{"formula": "Li3Al2GaS6", "sg": "C2", "xc": "PBEsol+D3", "hole mass (harmonic mean over directions) [m_e]": 0.434}
{"formula": "trigonal YAl2N3", "sg": "P-3m1", "case": "(10-10)-oriented surface, 8.1-Å-thick slab", "xc": "PBE", "surface energy [J/m²]": 2.48}
{"formula": "monoclinic NiCuAl2", "sg": "P2/m", "case": "zinc substitutional on aluminum (next to 6 Al, 2 Cu and 4 Ni), sublattice concentration 1/16", "xc": "MACE-MPA-0 (machine-learned potential)", "substitution energy [eV]": 0.34}
{"formula": "trigonal SnPtSe4", "sg": "P-3m1", "case": "bismuth substitutional on tin, sublattice concentration 1/4", "xc": "rVV10", "density of states within about 0.4 eV of the Fermi level [states/eV per atom]": 0.269}
{"formula": "ZrO2", "case": "thin (100)-oriented layer, thickness ≈ 10 Å, S substituted for the outermost O", "xc": "HSE06@PBE", "electron affinity [eV]": 4.66}
{"formula": "alpha-Si3N4", "sg": "P31c", "case": "neutral interstitial silicon, supercell size: 28 atoms, chemical potential limit: N-rich", "xc": "PBE", "formation energy [eV]": 8.38}
{"formula": "monoclinic Ge2SiN4", "sg": "P21/m", "case": "(010)-oriented surface, 7.6-Å-thick slab", "xc": "PBEsol", "electron affinity [eV]": 4.97}
{"formula": "D022 VAl3", "sg": "I4/mmm", "case": "(100)-oriented surface, 9.4-Å-thick slab", "xc": "PBE", "mean distance to the nearest neighbour [Å]": 2.660, "distance between the film's outermost nuclei [Å]": 7.691, "shortest distance between two atoms [Å]": 2.582}